Q: What does HSE06 + transition-state theory with r2SCAN prefactors give for interstitial hydrogen in amorphous indium tin oxide (In:Sn = 9:1) (153-atom supercell, sample 4) (remark: a learned potential made the glass; the activation energy is too high, to judge by measurements on In-Ga-Zn oxides)?
A: The activation energy Ea for diffusion of the defect with charge +1 between 100 and 400 °C is 0.94 eV and the common logarithm of the pre-exponential diffusion constant D₀ in cm² s⁻¹, charge state +1, 100 to 400 °C is -2.8.

Task: estimate the HISS + transition-state theory with r2SCAN prefactors result for V_O in amorphous Ga-Zn-O (Ga:Zn = 5:1 at. ratio) (174-atom supercell, sample 5) (remark: a learned potential made the glass; not checked against measurements; corrected for the glass's own relaxation).
Answer: activation energy Ea for diffusion of the defect with charge +2 between 100 and 400 °C 1.43 eV and common logarithm of the pre-exponential diffusion constant D₀ in cm² s⁻¹, charge state +2, 100 to 400 °C -2.0